Calculated properties

crystal & space group & case & method & remark & result \\
\hline
trigonal CdHgTe2 & #156 & +0.5% (0001) biaxial strain & PET-MAD-S 1.6+D3(BJ) (machine-learned potential) & - & energy relative to the unstrained structure 0.400 meV per atom; mean in-plane stress (negative in compression) 0.368 GPa \\
rhombohedral graphite (C) & R-3m & +2% biaxial strain in the (0001) plane, other dimensions held & DFT (LDA) & - & energy relative to the unstrained structure 23.87 meV per atom; mean in-plane stress (negative in compression) 24.64 GPa \\
BaAg2O2 & I41/amd & -0.5% biaxial strain in the (110) plane & PW91 & - & energy relative to the unstrained structure 0.319 meV per atom; mean in-plane stress (negative in compression) -0.534 GPa \\
cubic MoCo2 & #227 & -2.4% (001) biaxial strain & DFT-PBEsol & doubtful & energy relative to the unstrained structure 21.28 meV per atom \\
Al3As2Sb & Imm2 & -2% biaxial strain in the (001) plane & r²SCAN+D3(BJ) & - & energy relative to the unstrained structure 7.211 meV per atom; mean in-plane stress (negative in compression) -2.349 GPa \\
tetragonal HfZrSi2O8 & #119 & -3% (001) biaxial strain & MACE-MPA-0 (machine-learned potential) & - & energy relative to the unstrained structure 25.07 meV per atom; mean in-plane stress (negative in compression) -12.78 GPa \\
WS3 & Pm-3m & +4.5% biaxial strain in the (001) plane & DFT (LDA) & doubtful & energy relative to the unstrained structure 68.14 meV per atom \\
Sb2Se3 & - & sheet, +1% biaxial strain in its plane & DFT-PBE & - & energy relative to the unstrained structure 0.632 meV per atom; mean in-plane 2D stress (positive = tensile) 0.266 N/m \\
Ge3Si3N8 & Cc & +1.5% biaxial strain in the (001) plane, other dimensions held & MACE-MPA-0 (machine-learned potential) & - & energy relative to the unstrained structure 6.894 meV per atom; mean in-plane stress (negative in compression) 6.100 GPa \\
trigonal InGaAlSb3 & #156 & +1.2% [11-20] uniaxial strain & MACE-MPA-0 (machine-learned potential) & - & energy relative to the unstrained structure 0.830 meV per atom; longitudinal stress in uniaxial tension (+) or compression (−) 0.692 GPa \\
tetragonal Ba2CaWO6 (barium calcium tungsten oxide) & #87 & +2.4% (110) biaxial strain & PET-OMAD-S (machine-learned potential) & - & energy relative to the unstrained structure 12.20 meV per atom; mean in-plane stress (negative in compression) 5.272 GPa \\
trigonal MgZnSe2 & #156 & -1.6% (0001) biaxial strain & DFT-PBE & - & energy relative to the unstrained structure 4.116 meV per atom; mean in-plane stress (negative in compression) -1.580 GPa \\
monoclinic Pt2Ni2Ga3Al3 & #6 & -1.5% (001) biaxial strain & SevenNet-l3i5 (machine-learned potential) & - & energy relative to the unstrained structure 3.858 meV per atom; mean in-plane stress (negative in compression) -2.700 GPa \\
orthorhombic Ge7Si & #25 & +1.5% (100) biaxial strain & DFT (LDA) & - & energy relative to the unstrained structure 5.312 meV per atom; mean in-plane stress (negative in compression) 2.579 GPa \\
monoclinic ZrTiO4 (zirconium titanate) & #13 & +2% (010) biaxial strain & DFT-PBEsol & - & energy relative to the unstrained structure 5.533 meV per atom; mean in-plane stress (negative in compression) 3.635 GPa \\
orthorhombic InGaSeTe & #46 & -2.4% (001) biaxial strain & DFT-r2SCAN & - & energy relative to the unstrained structure 5.880 meV per atom; mean in-plane stress (negative in compression) -1.326 GPa \\